{"formula": "4H-SiC", "case": "W_i, 4H polytype, neutral, 1e20 defects/cm³, averaged over directions", "xc": "PBEsol (partly with r2SCAN force constants) + T-matrix and Boltzmann transport", "remark": "the same calculation in r2SCAN missed its lab check; from a small supercell, whose images affect the defect strongly; the force constants are rough", "lattice thermal conductivity at 300 K (free paths limited by boundaries to 20 nm) [W/(m K)]": 19.1, "lattice thermal conductivity at 300 K (free paths limited by boundaries to 100 nm) [W/(m K)]": 32.8, "lattice thermal conductivity at 300 K (free paths limited by boundaries to 1000 nm) [W/(m K)]": 47.5}